Computed values

Crystal & Symmetry & Case & Method & Remark & Result \\
\hline
IrO2 & P42/mnm & Mn migration by the vacancy mechanism, on Ir's site, paired with a vacancy of Ir & RPBE on r²SCAN geometries & the same calculation in r2SCAN missed its lab check; a saddle isn't fully relaxed; a lower path may be missing & activation energy of diffusion at a fixed vacancy concentration 3.74 eV \\
(101) surface of α-cristobalite SiO$_{2}$ with a single-silanol density of 4.9 nm⁻² & - & C atom (in CHCoO2; bonded to H, 2 O and Co) of the adsorbed product of the step O-Co(C5H5)* + HCOOH → O-Co(O2CH)* + CpH (earlier: CoCp2 binds at O-H and loses Cp as CpH), coverage 0.61 × 10¹⁴ cm⁻² & r²SCAN ΔSCF on r²SCAN+rVV10 geometries & not checked against measurements; the product may have lower forms & C 1s CLS, initial-state component, relative to C bonded to H and 2 O in HCOOH(g) 0.31 eV \\
cyclo[C(CHCH$_{2}$)CHCHCHCH] surface species on rhodium (100) & - & - & rev-vdW-DF2 & - & Bader net charge Q$_{ads}$ -0.27 e; change in work function due to adsorption of one adsorbate per 1.16 nm² -0.87 eV; highest harmonic vibrational frequency of the adsorbate 3113 1/cm \\
initially bare ZrN(100), after adsorbing 19.1 F per nm² & - & removal of one surface atom as NF3(g), 0.84 nm² cell & RPBE//r²SCAN+rVV10 & not checked against measurements; a rebuilt layer, which a real surface needn't reach; an upper bound; the slab may be too thin & removal energy at the easiest site found, with any ligands taken from the surface 8.62 eV \\
zircon-type ZrSiO$_{4}$ & - & (N$_{O}$–Al$_{Si}$) defect complex, charge +3, spin 1/2, about C1 symmetry, nucleus: Si with 4 O at 1.62 to 1.64 Å, 3.04 Å from the atom with the most spin & r²SCAN on HSE06 geometries & the isotropic part lacks core polarization & ²⁹Si Fermi contact term -0.14 MHz; axial component b of the ²⁹Si hyperfine tensor (A∥ = a + 2b) -0.47 MHz \\
hexagonal TiB$_{2}$ (titanium diboride) & P6/mmm, hexagonal & AlB$_{2}$-type crystal, [2$\bar{1}$$\bar{1}$0] tensile test, cell otherwise free to relax & DFT-r2SCAN & - & transverse strain along [0001] at 1% tensile strain -0.2 %; transverse strain along [0001] at 2.5% tensile strain -0.5 %; transverse strain along [0001] at 5% tensile strain -0.9 %; transverse strain along [0001] at 7.5% tensile strain -1.3 %; transverse strain along [0001] at 10% tensile strain -1.6 %; transverse strain along [0001] at 12.5% tensile strain -2.0 % \\
glassy MgSiO$_{3}$ & - & reaction Mg-O + H2 → Mg-H + H-O of one molecule with one Mg-O bond, one representative scissile bond (1.99 Å), attacked Mg centre bound to 5 O, leaving-group O bound to 1 Si and 2 Mg at 121° and 145° to the scissile bond & transition-state theory on r²SCAN+rVV10 & not checked against measurements; a learned potential made the glass; other bonds change too; the attacked bond doesn't fully break; a higher saddle may lie on the way; no tunnelling or back reaction & log10 of the attempt frequency in s⁻¹ at 25 °C, including the zero-point energy factor 12.4; log10 of the attempt frequency in s⁻¹ at 400 °C, including the zero-point energy factor 12.5; log10 of the attempt frequency in s⁻¹ at 900 °C, including the zero-point energy factor 12.4 \\
amorphous In-Zn oxide (In:Zn = 5:1) & - & O atom (bonded to 3 In; to 4 In without the defect; 2.59 Å from the defect) at an O vacancy (charge +2; the missing O was bonded to 2 In and 1 Zn; nearest metals Zn at 2.1 Å, In at 2.5 Å, In at 2.5 Å, Zn at 2.6 Å and In at 3.4 Å) & LAK on r²SCAN geometries & such values missed their lab check; a learned potential made the glass & ¹⁷O C_Q 4.80 MHz \\
Si self-diffusion along the Σ5 (210)[001] symmetric tilt grain boundary in diamond-cubic Si & - & net charge 0 e & DFT-PBEsol & not checked against measurements & activation enthalpy of diffusion in the [001] direction, including any defect formation enthalpy 2.76 eV; activation enthalpy of diffusion in the [1$\bar{2}$0] direction, including any defect formation enthalpy 2.76 eV \\
Ta4N5 & I4/m & Ni migration by the interstitial mechanism & PBEsol on r²SCAN geometries & not checked against measurements & diffusion barrier along [001] 5.41 eV; E$_{m}$ (3D), upper bound 5.41 eV; highest saddle-point energy along the Ni diffusion path relative to bulk Ni 7.27 eV \\
second transition state of Si-Ge bond rupture in Si(OH)$_{3}$-GeH$_{3}$, modelling SiGe, by OH⁻(aq) with N(CH$_{3}$)$_{4}$⁺(aq) & - & 3 further explicit waters, etchant at 1 mol/L, its parts already together, associative path; at this point: Si-Ge breaks & B3LYP-D4/C-PCM & - & distance between the central Si and the leaving Ge 2.926 angstrom; imaginary frequency magnitude 123 1/cm \\
reaction [Pt(NH$_{3}$)$_{3}$(H$_{2}$O)]²⁺ ⇌ [Pt(NH$_{3}$)$_{3}$(OH)]⁺ + H⁺ in aqueous solution & - & - & PBE0-D3(BJ)/SMD//B3LYP-D4 with 12 explicit outer waters & the same calculation in ωB97M-V/SMD missed its lab check; the method's mean absolute error on like measurements is 2.2 log units & acidity constant pK_a at 25 °C 1.3 \\